WMoSTeSe2 [Pm]
functional: HSE06 hybrid DFT
remark: doubtful: it includes the strain energy of another functional's geometry
mixing energy relative to WMoSSe3 and WMoSTe3 in the Pmn21 structure: -1.115 meV/atom